Computed values

adsorbate-free Co(0001), Pt atom (bonded to 7 C) of intact adsorbed Pt(MeCp)Me3, surface concentration Γ = 1.19 nm⁻² / r2SCAN ΔSCF on r2SCAN+rVV10 geometries (remark: not checked against measurements; at best metastable, as a reacted form is lower; a charge-transfer final state, so the main line may lie higher; less sure for a transition metal in a compound) / core-level Pt 4f7/2 binding-energy shift (relative to Pt bonded to 8 C in gaseous Pt(MeCp)Me3, after adding the adsorbate-free surface's work function) -0.47 eV / final-state (screening) part of the Pt 4f7/2 shift (relative to Pt bonded to 8 C in gaseous Pt(MeCp)Me3, after adding the adsorbate-free surface's work function) -2.07 eV